First-principles data

LAK on r2SCAN geometries predicts that a Ga atom (bonded to 4 O; 3.08 Å from the defect) at interstitial H (charge +1; as a hydroxyl; nearest metals Ga at 2.4 Å, Zn at 2.4 Å, Zn at 2.5 Å, Zn at 2.8 Å and Ga at 2.9 Å) in amorphous InGaZnO4 (remark: such values missed their lab check; a learned potential made the glass) has a quadrupole coupling C_Q of ⁷¹Ga of 17.2 MHz.